{"compound": "interstitially dissolved N at the [001] symmetric tilt Σ5 (310) boundary in CsCl-type NiAl", "system": "1 solute atom per 0.78 nm²", "method": "RPBE", "remark": "not checked against measurements", "ΔE_seg for the preferred segregation site, vs an interstitial site in bulk NiAl (<0 = bound) [eV]": -1.25}